Simulation summary

We ran r2SCAN+rVV10 on PtGa₂Se₄ in I4/m and found that its net magnetic moment μ is 0.00 μB per atom.

We ran r2SCAN+rVV10 on Ac₂O₂(CN₂) in P-3m1 and found that its net magnetic moment μ is 0.00 μB per atom.

When DyRhBi in P-62m is calculated with r²SCAN (remark: 4f moments left out), the net magnetic moment μ is 0.00 μB per atom.

When Mg₂InB₃ in P-3m1 is calculated with r²SCAN, the net magnetic moment μ is 0.00 μB per atom.

When Cs₂PbI₂F₂ in I4/mmm is calculated with r2SCAN+rVV10, the net magnetic moment μ is 0.00 μB per atom.

When Li₃UO₄ in I4/mmm is calculated with HSE, the net magnetic moment μ is 0.00 μB per atom.

When Li4AgCl5 in R-3m is calculated with r2SCAN+rVV10, the net magnetic moment μ is 0.00 μB per atom.

When K₅Nb₄SbO₁₅ in Cm is calculated with r²SCAN, the net magnetic moment μ is 0.00 μB per atom.

When RbSi4(SeH)3Se7 in P1 is calculated with r2SCAN+rVV10, the net magnetic moment μ is 0.00 μB per atom.

When KScS₂ in R-3m is calculated with r2SCAN+rVV10, the net magnetic moment μ is 0.00 μB per atom.

We ran r²SCAN on YbAg₂Si₂ in I4/mmm and found that its net magnetic moment μ is 0.00 μB per atom.

We ran r2SCAN+rVV10 on Li₃Pd₂Br₇ in P-1 and found that its net magnetic moment μ is 0.00 μB per atom.

When Sc₂NiZn in Fm-3m is calculated with r²SCAN, the net magnetic moment μ is 0.00 μB per atom.

We ran r²SCAN on ScPtGa in Pnma and found that its net magnetic moment μ is 0.00 μB per atom.

We ran r²SCAN on beta-calcium borohydride in P4₂/m and found that its net magnetic moment μ is 0.00 μB per atom.

We ran r2SCAN+rVV10 on BaCu₂Ga in P6₃/mmc and found that its net magnetic moment μ is 0.00 μB per atom.

We ran r2SCAN+rVV10 on KAsS2 in Cc and found that its net magnetic moment μ is 0.00 μB per atom.

We ran r²SCAN on InZrCl₄F in C2/m and found that its net magnetic moment μ is 0.00 μB per atom.

When cubic perovskite rubidium calcium chloride is calculated with r2SCAN+rVV10, the net magnetic moment μ is 0.00 μB per atom.

We ran r²SCAN on PbTiSe₂ in R-3m (remark: the magnetic order is undecided) and found that its net magnetic moment μ is 0.00 μB per atom.

When Re₃B in Cmcm is calculated with r²SCAN, the net magnetic moment μ is 0.00 μB per atom.

We ran r2SCAN+rVV10 on CaSbO₂I in P2₁/m and found that its net magnetic moment μ is 0.00 μB per atom.

When RbNbS₂ in R3m is calculated with r²SCAN, the net magnetic moment μ is 0.00 μB per atom.

We ran r2SCAN+D4 on NbS₂F₂ in P-1 and found that its net magnetic moment μ is 0.00 μB per atom.

We ran r²SCAN on SrRuPbH₆ in F-43m and found that its net magnetic moment μ is 0.00 μB per atom.

When KNa4In2 in C2/m is calculated with r²SCAN, the net magnetic moment μ is 0.00 μB per atom.

When Ge3F8 in C2/m is calculated with r²SCAN, the net magnetic moment μ is 0.00 μB per atom.

We ran r2SCAN+rVV10 on LuBeAlC₂ in P3m1 and found that its net magnetic moment μ is 0.00 μB per atom.

We ran r²SCAN on TiOF₂ (titanium oxyfluoride) in P2/m and found that its net magnetic moment μ is 0.00 μB per atom.

We ran r²SCAN on NaBaSiP₂ in Fmmm and found that its net magnetic moment μ is 0.00 μB per atom.

We ran HSE on CaSnTeO₆ in P312 and found that its net magnetic moment μ is 0.00 μB per atom.

We ran rev-vdW-DF2 on HgO (mercuric oxide) in I4/mmm and found that its net magnetic moment μ is 0.00 μB per atom.